Formula  Symmetry  Method  Remark  E_f [eV per atom]
Cu5 Ni2 Pt7 W2  I-42m, #121  WC  doubtful: it includes the strain energy of another functional's geometry  -0.1